DFT results

Si(100)-(2×1):H with one H on each dimer atom, etch step (*Si)2(*SiH)SiH + CF2(g) → (*Si)2SiH-CF2-*SiH (CF2 inserting into the Si-Si dimer bond), 1.18 nm² slab cell by HSE06-D3(BJ)//r2SCAN+rVV10 (remark: r2SCAN+rVV10 missed its lab check on barriers) → ΔE‡ relative to the adsorbed state 0.58 eV, ETS relative to the separated reactants 0.42 eV, Eb,rev 2.83 eV, effective barrier, defined as the largest rise from any state to a later state 0.58 eV
α-cristobalite SiO2(101) surface with a single-silanol density of 4.9 nm⁻², reaction O-WCl4* + AlHMe2 → O-WHCl3* + AlMe2Cl (ligand swap with a co-reactant; following O-H* + WCl5 → O-WCl4* + HCl; the grafted W is bonded to one O and one OH of the surface), in-plane supercell area 1.63 nm² by r2SCAN+rVV10 (remark: not checked against measurements) → transition-state energy relative to the adsorbed state 0.19 eV, TS energy vs. separated reactants -1.49 eV, reverse activation barrier measured from the adsorbed final state 0.32 eV, overall energy barrier including desorption (largest rise from any state to a later one) 1.15 eV